Calculated properties

crystal	symmetry	method	theoretical E$_{gap}$ [eV]
CaMgBiBr	R$\bar{3}$m, rhombohedral	GW (G0W0 from HSE06)	2.3
Ca$_{2}$BeN$_{2}$	I4/mmm, tetragonal	DFT-LDA	1.0